Relaxed structures from a DFT study of interstitial C near the interface of SiO2 on the polar faces of 4H-SiC (model 3)

They can include metastable forms and reference structures, such as a clean host or a free molecule. Learned potentials proposed many of the starting structures, and made any amorphous part.

A periodic cell (C183H16O124Si238, charge -2), relaxed in HSE06:
561
Lattice="10.6704 11.089 0 -11.524 11.089 0 -0.2774 0.1456 26.3739" pbc="T T T"
C 4.122 4.498 0.601
C 3.272 7.492 0.594
C 3.683 15.579 0.621
C 2.846 18.565 0.593
C 0.035 0.054 0.749
C 1.954 2.183 0.745
C -0.971 3.016 0.731
C 1.152 5.223 0.744
C -5.591 9.638 0.689
C 5.505 9.655 0.683
C -3.496 11.875 0.685
C 7.604 11.883 0.67
C -6.496 12.613 0.703
C 4.596 12.617 0.712
C -1.397 14.101 0.742
C -4.387 14.855 0.681
C 6.697 14.853 0.69
C -1.805 5.969 0.791
C -4.791 6.706 0.772
C 6.311 6.714 0.761
C 0.33 8.175 0.795
C -2.588 8.98 0.818
C 8.51 8.98 0.821
C -8.687 10.41 0.832
C 2.405 10.416 0.835
C -0.394 11.145 0.756
C 1.525 13.273 0.76
C 0.722 16.309 0.758
C -2.229 17.056 0.803
C -0.096 19.26 0.799
Si -7.812 13.841 1.236
Si 0.724 3.499 1.339
Si -2.254 4.244 1.327
Si 2.864 5.743 1.265
Si -6.09 7.936 1.315
Si 5.011 7.947 1.304
Si -6.912 10.882 1.287
Si 4.181 10.889 1.292
Si -1.757 12.353 1.29
Si 9.342 12.356 1.281
Si -4.79 13.117 1.318
Si 6.305 13.116 1.321
Si 3.281 13.838 1.256
Si -2.677 15.332 1.334
Si -5.676 16.073 1.305
Si 5.412 16.069 1.318
Si 2.432 16.826 1.28
Si -0.108 6.458 1.371
Si -3.073 7.204 1.354
Si 2.025 8.663 1.379
Si -0.872 9.447 1.414
Si -3.925 10.18 1.379
Si 7.174 10.187 1.37
Si 0.295 14.586 1.354
Si -0.536 17.545 1.381
Si -3.496 18.294 1.355
Si 1.601 19.746 1.377
Si -1.297 20.536 1.415
Si -9.9 11.634 1.622
Si 1.193 11.635 1.63
C 0.744 3.498 3.225
C -2.247 4.238 3.215
C 2.883 5.732 3.17
C -0.102 6.46 3.248
C -3.085 7.216 3.233
C -6.092 7.939 3.205
C 5.008 7.945 3.194
C -3.934 10.161 3.246
C 7.164 10.166 3.237
C -6.931 10.885 3.197
C 4.164 10.89 3.2
C -1.798 12.364 3.208
C 9.3 12.365 3.197
C -4.799 13.11 3.201
C 6.298 13.11 3.204
C -7.804 13.85 3.158
C 3.291 13.849 3.175
C 0.316 14.587 3.24
C -2.672 15.325 3.221
C -5.666 16.07 3.189
C 5.427 16.068 3.202
C 2.454 16.819 3.186
C -3.509 18.306 3.232
C 2.036 8.669 3.259
C -0.924 9.427 3.284
C -0.527 17.548 3.259
C 1.611 19.754 3.261
C -1.349 20.516 3.286
C -9.912 11.631 3.408
C 1.183 11.634 3.416
Si 2.457 4.002 3.823
Si -3.524 5.475 3.843
Si 4.582 6.217 3.827
Si 6.722 8.434 3.847
Si -3.089 13.598 3.846
Si 8.01 13.599 3.84
Si -6.091 14.345 3.819
Si 5.006 14.344 3.827
Si 2.027 15.09 3.839
Si -3.95 16.565 3.84
Si 4.152 17.304 3.841
Si 0.309 1.792 3.904
Si -0.535 4.737 3.86
Si 1.608 6.945 3.868
Si -1.375 7.698 3.881
Si -4.378 8.431 3.856
Si -7.358 9.169 3.867
Si 3.74 9.171 3.862
Si 0.762 9.888 3.949
Si -2.221 10.652 3.882
Si 8.877 10.654 3.876
Si -5.227 11.386 3.853
Si 5.871 11.387 3.852
Si -8.182 12.136 3.883
Si 2.913 12.136 3.895
Si -0.12 12.882 3.917
Si -0.963 15.825 3.87
Si 1.18 18.033 3.879
Si -1.801 18.786 3.886
Si 0.339 20.975 3.948
C 2.461 3.999 5.717
C -0.525 4.74 5.746
C -3.52 5.476 5.733
C 4.587 6.218 5.713
C 1.609 6.954 5.749
C -4.378 8.427 5.743
C 6.724 8.43 5.73
C 3.738 9.175 5.747
C -5.226 11.382 5.741
C 5.871 11.384 5.739
C -3.091 13.6 5.738
C 8.009 13.602 5.732
C -6.084 14.344 5.711
C 5.013 14.345 5.72
C 2.032 15.089 5.736
C -3.946 16.565 5.726
C 4.157 17.305 5.731
C 0.319 1.784 5.775
C -1.381 7.698 5.763
C -7.36 9.173 5.756
C 0.755 9.905 5.812
C -2.231 10.647 5.768
C 8.867 10.649 5.761
C -8.197 12.129 5.761
C 2.899 12.134 5.774
C -0.11 12.877 5.791
C -0.955 15.828 5.757
C 1.182 18.04 5.765
C -1.807 18.784 5.769
C 0.332 20.989 5.816
Si -5.658 16.075 6.342
Si 0.759 3.509 6.375
Si -2.23 4.244 6.359
Si 2.887 5.722 6.366
Si -0.096 6.469 6.383
Si -3.089 7.201 6.372
Si -6.085 7.936 6.376
Si 5.019 7.938 6.36
Si 2.036 8.674 6.403
Si -0.954 9.414 6.421
Si -3.943 10.148 6.378
Si 7.155 10.148 6.371
Si -6.928 10.894 6.388
Si 4.169 10.892 6.388
Si -9.914 11.642 6.406
Si 1.182 11.641 6.414
Si -1.814 12.373 6.393
Si 9.287 12.375 6.385
Si -4.806 13.111 6.355
Si 6.296 13.111 6.351
Si -7.787 13.857 6.36
Si 3.312 13.862 6.375
Si 0.327 14.602 6.394
Si -2.665 15.332 6.363
Si 5.439 16.072 6.353
Si 2.458 16.809 6.38
Si -0.526 17.554 6.394
Si -3.52 18.289 6.37
Si 1.612 19.758 6.415
Si -1.383 20.504 6.415
C 0.763 3.502 8.247
C -2.219 4.249 8.233
C 2.883 5.726 8.24
C -3.081 7.204 8.248
C 5.021 7.939 8.227
C 7.157 10.141 8.249
C -4.809 13.106 8.232
C 6.294 13.11 8.225
C -7.796 13.848 8.226
C 3.305 13.861 8.248
C -2.656 15.336 8.238
C -5.658 16.075 8.212
C 5.437 16.074 8.232
C -3.515 18.29 8.247
C -0.092 6.482 8.257
C -6.088 7.933 8.257
C 2.03 8.685 8.271
C -0.949 9.418 8.306
C -3.941 10.139 8.259
C -6.937 10.889 8.264
C 4.161 10.891 8.262
C -9.919 11.641 8.294
C 1.178 11.643 8.301
C -1.81 12.368 8.262
C 9.292 12.371 8.253
C 0.332 14.602 8.276
C 2.455 16.811 8.264
C -0.521 17.563 8.277
C 1.607 19.762 8.297
C -1.382 20.507 8.298
Si -3.933 3.755 8.834
Si -4.376 14.844 8.839
Si 2.04 2.284 8.923
Si -0.939 3.006 8.88
Si 4.158 4.473 8.855
Si 1.166 5.23 8.883
Si -1.789 5.981 8.884
Si -4.785 6.713 8.867
Si 6.298 6.711 8.87
Si 3.316 7.462 8.883
Si -2.649 8.915 8.927
Si -5.654 9.658 8.889
Si 5.444 9.654 8.887
Si -8.642 10.402 8.921
Si 2.457 10.396 8.931
Si -0.535 11.145 8.941
Si 10.562 11.145 8.93
Si -3.519 11.872 8.868
Si 7.583 11.872 8.853
Si -6.528 12.627 8.88
Si 4.576 12.623 8.872
Si 1.612 13.37 8.925
Si -1.383 14.092 8.882
Si 3.728 15.576 8.888
Si 0.751 16.327 8.915
Si -2.232 17.068 8.885
Si 2.88 18.526 8.921
Si -0.101 19.283 8.946
Si -3.086 20.001 8.92
Si 0.342 8.192 8.956
C -3.924 3.762 10.69
C 1.15 5.22 10.737
C -4.775 6.717 10.736
C 3.313 7.47 10.732
C -3.526 11.859 10.735
C 7.576 11.864 10.711
C 4.566 12.627 10.747
C -4.374 14.845 10.695
C -7.373 15.542 10.704
C -5.221 17.799 10.743
C -0.931 2.996 10.756
C -1.766 5.989 10.759
C -2.637 8.906 10.833
C -5.657 9.65 10.77
C 5.444 9.65 10.763
C -8.647 10.403 10.811
C 2.453 10.4 10.822
C 10.552 11.15 10.832
C -0.542 11.154 10.845
C -6.543 12.622 10.76
C -9.482 13.37 10.831
C 1.616 13.381 10.826
C -1.384 14.084 10.756
C 3.72 15.579 10.774
C 0.745 16.332 10.807
C -2.216 17.073 10.765
C 2.873 18.519 10.822
C -3.077 19.989 10.824
C 0.353 8.205 10.874
C -0.095 19.296 10.858
Si -2.195 4.255 11.312
Si -5.216 4.988 11.295
Si 2.876 5.715 11.31
Si -4.815 13.114 11.284
Si 6.298 13.116 11.263
Si -2.664 15.337 11.314
Si -5.691 16.071 11.31
Si 0.768 3.528 11.448
Si -3.061 7.156 11.431
Si -6.071 7.916 11.383
Si 5.001 7.911 11.414
Si -3.941 10.137 11.386
Si 7.15 10.147 11.373
Si -6.932 10.895 11.397
Si 4.171 10.888 11.394
Si -9.926 11.647 11.447
Si 1.183 11.645 11.446
Si -1.862 12.381 11.433
Si 9.238 12.39 11.408
Si 0.304 14.606 11.41
Si -3.525 18.244 11.442
Si -0.049 6.467 11.481
Si -9.05 8.692 11.482
Si 2.076 8.663 11.54
Si -0.933 9.43 11.525
Si -7.782 13.882 11.497
Si 3.334 13.869 11.466
Si 2.444 16.791 11.466
Si -0.524 17.567 11.459
Si -1.388 20.525 11.505
C 2.927 6.028 12.992
C -2.161 4.268 13.134
C -5.233 4.997 13.106
C -4.825 13.085 13.089
C 6.294 13.109 13.065
C -2.649 15.358 13.133
C -5.73 16.067 13.115
C 7.155 10.145 13.233
C -3.059 7.11 13.347
C -6.066 7.878 13.253
C 5.049 7.934 13.285
C -3.958 10.11 13.258
C -6.915 10.874 13.283
C 4.2 10.911 13.274
C -9.937 11.66 13.332
C 1.175 11.702 13.323
C 9.176 12.403 13.308
C 0.268 14.624 13.286
C 0.741 3.509 13.351
C -0.035 6.48 13.385
C -9.017 8.709 13.407
C -1.921 12.398 13.355
C 3.367 13.886 13.442
C 2.436 16.77 13.417
C -0.501 17.582 13.374
C -3.522 18.202 13.364
C 2.098 8.765 13.492
C -0.933 9.464 13.479
C -7.753 13.845 13.489
C -1.385 20.547 13.457
Si 5.907 11.446 13.747
Si 0.214 1.789 13.85
Si -2.807 2.67 13.827
Si -4.346 8.347 13.826
Si 6.737 8.397 13.839
Si -5.206 11.425 13.767
Si -0.194 12.897 13.837
Si 4.207 17.227 13.846
Si -0.534 4.772 13.912
Si -3.543 5.273 13.858
Si 4.544 6.162 13.915
Si -7.243 9.152 13.949
Si -8.186 12.092 13.941
Si 2.935 12.125 13.912
Si -3.266 13.753 13.855
Si -5.913 14.396 13.888
Si 5.229 14.401 13.869
Si -1.039 15.86 13.876
Si -4.062 16.358 13.883
Si -1.352 7.668 14.008
Si 3.873 9.182 13.986
Si -10.307 9.962 14.04
Si -2.314 10.658 13.989
Si 8.777 10.689 13.972
Si 1.955 15.014 14.022
Si 1.216 18.081 14.018
Si -1.835 18.773 14
Si 1.706 6.971 14.132
Si 0.822 10.008 14.088
Si 2.373 3.802 14.328
C 2.83 5.515 14.46
C -3.929 3.739 15.078
C -4.382 14.81 15.096
O -5.081 11.634 15.386
O 6.04 11.696 15.359
O -0.068 1.732 15.453
O -0.814 4.807 15.548
O 5.343 6.14 15.453
H -1.434 7.644 15.485
O -4.391 8.237 15.452
O 6.808 8.452 15.462
O 2.995 11.956 15.54
O -0.34 12.993 15.45
O -1.327 15.941 15.513
O 4.409 17.012 15.461
H -1.827 18.751 15.482
O -6.872 9.116 15.583
O 4.277 9.182 15.623
O -2.643 10.671 15.624
O 8.479 10.753 15.609
O -8.181 11.856 15.568
O -10.101 10.107 15.693
O 0.959 10.341 15.727
O 1.617 14.762 15.659
O 1.354 18.27 15.658
O 1.398 7.499 15.777
O 1.996 3.221 15.855
H -3.913 3.729 16.162
H -4.383 14.817 16.18
Si -3.989 11.084 16.438
Si 7.133 11.173 16.423
Si -5.545 8.726 16.47
Si 5.627 8.829 16.497
Si 0.586 13.775 16.506
Si 0.831 2.393 16.611
Si -9.187 11.124 16.596
Si 1.956 11.301 16.59
Si 4.865 6.187 16.978
Si -0.465 4.818 17.122
Si -1.022 15.997 17.091
Si 4.274 17.122 17.053
O 3.294 6.144 17.21
Si 1.845 6.818 17.159
Si 1.434 17.85 17.214
O -4.799 9.929 17.262
O 6.332 10.06 17.297
O 1.295 12.598 17.337
O -10.071 12.228 17.406
O 7.489 12.378 17.432
O 0.845 5.62 17.524
O -5.88 7.512 17.487
O -3.607 12.254 17.469
O -0.422 14.553 17.506
O 0.142 16.995 17.496
O 2.743 16.965 17.49
O -0.135 3.285 17.556
O 5.384 7.63 17.551
O -8.35 10.468 17.807
O 2.687 10.556 17.814
O 5.067 15.933 17.789
O -6.054 16.025 17.81
O -1.628 5.531 18.012
O -2.204 16.598 18.032
O 1.402 18.938 18.416
O 1.806 7.773 18.486
Si -3.937 12.764 18.938
Si 7.187 12.78 18.94
O -4.527 14.262 18.937
O 6.623 14.292 19.048
Si -5.817 15.214 19.164
Si 5.293 15.196 19.204
Si -1.452 6.276 19.448
Si -8.512 10.53 19.413
Si 2.58 10.525 19.421
Si -1.896 17.371 19.447
O -1.005 18.742 19.448
O -0.597 7.661 19.478
O -7.066 14.278 19.607
O 4.044 14.261 19.636
O -4.992 11.776 19.687
O 6.11 11.795 19.663
Si 0.499 19.305 19.718
Si 0.914 8.205 19.75
O -9.929 9.826 19.844
O -2.553 12.742 19.785
O 8.579 12.667 19.762
O -2.939 6.663 19.931
O -7.263 9.633 19.945
O 3.842 9.614 19.901
O 1.171 9.816 19.859
O -8.459 12.038 20.027
O -3.339 17.782 20.028
O 2.645 12.016 20.077
O -5.142 5.243 20.329
O -5.509 16.274 20.346
O -0.717 5.196 20.424
O -1.108 16.272 20.36
O -5.198 7.897 20.501
O 5.871 7.84 20.552
Si -4.318 6.566 20.747
Si -7.683 13.281 20.729
Si 3.428 13.26 20.761
Si -4.745 17.619 20.795
Si -6.305 8.945 21.043
Si 4.776 8.932 21.028
O 1.333 7.634 21.223
O 0.964 18.711 21.167
Si -5.252 11.704 21.292
Si 5.864 11.691 21.268
Si 8.648 12.725 21.365
Si -2.494 12.813 21.389
O 5.597 10.161 21.715
O -6.515 12.635 21.651
O 4.617 12.63 21.665
O -8.601 14.155 21.729
O -1.604 3.109 21.817
O -5.506 10.174 21.755
O 2.509 14.129 21.765
O -2.119 14.304 21.841
Si -1.161 15.597 21.821
Si -0.736 4.459 21.852
O -7.252 8.115 22.047
O 9.69 11.664 21.985
O -1.423 11.782 22.014
O 7.19 12.31 21.96
O -3.94 12.357 21.982
O 2.81 5.721 22.108
O 3.798 8.165 22.052
O 2.38 16.777 22.095
O -3.946 6.402 22.318
Si 2.468 7.295 22.317
Si 2.069 18.357 22.294
O 0.276 15.223 22.425
O -4.402 17.423 22.373
O 0.717 4.161 22.457
Si 2.319 4.267 22.617
Si 1.875 15.334 22.622
O -1.845 16.677 22.791
O -1.49 5.426 22.88
O 8.799 9.566 23.278
O -2.36 9.675 23.278
Si -2.863 6.004 23.434
Si 9.508 11.013 23.443
Si -3.258 17.047 23.435
Si -1.608 11.099 23.457
O 2.022 7.611 23.88
O 1.622 18.669 23.859
O -11.221 11.039 24.119
O -0.138 11.067 24.124
O 2.745 4.186 24.195
O -2.383 7.301 24.249
O 2.259 15.274 24.211
Si -3.017 8.746 24.427
O 8.578 11.854 24.448
O -2.926 18.32 24.351
Si -3.463 19.809 24.442
O -3.478 5.029 24.536
O -4.618 8.592 24.55
O 6.453 8.682 24.519
O -2.508 11.955 24.481
O -3.69 15.91 24.471
O 4.804 15.113 24.648
O -6.213 15.285 24.609
O -7.109 9.074 24.698
O 3.96 9.129 24.702
O -5.118 11.064 24.681
O 5.919 11.162 24.692
O -4.469 13.482 24.691
O 6.821 13.57 24.668
O 4.076 6.424 24.771
O 3.664 17.455 24.774
Si 3.93 4.84 25.11
Si -7.908 7.7 25.059
Si 3.172 7.748 25.066
Si 3.473 15.876 25.127
Si -5.693 9.643 25.214
Si 5.377 9.713 25.204
Si -3.945 12.07 25.212
Si 7.167 12.098 25.192
Si -4.756 14.957 25.203
Si 6.306 14.971 25.217
Si -10.703 11.484 25.572
Si 0.388 11.496 25.58
O 1.362 1.965 25.72
O 0.934 13.063 25.733
O -2.543 9.419 25.808
O 8.558 9.398 25.811
O -9.354 10.554 25.798
O 1.735 10.562 25.801
H -1.217 3.183 26.008
H 0.819 5.362 26.021
H 6.053 6.865 26.041
H -6.761 12.74 25.979
H 4.322 12.749 25.988
H -1.639 14.27 26.019
H 0.391 16.446 26.035
H -2.053 6.135 26.077
H -5.05 6.848 26.053
H 0.052 8.334 26.072
H -2.473 17.217 26.089
H -0.377 19.415 26.077
